Computed values

formula  system  theory  remark  classical barrier to electron trapping by the defect in charge state 0, from configuration-coordinate curves [eV]  Marcus barrier for electron capture in charge state 0 [eV]
monoclinic HfO2  S-for-O substitution paired with H in an interstitial position, on the O site with 3 Hf neighbours at a mean 2.08 Å, net spin 1 μB at charge 0 and 0 μB at charge -1  HISS  one charge is never the lowest (negative U); such barriers missed their lab check, and real ones can be far lower  0.17  0.24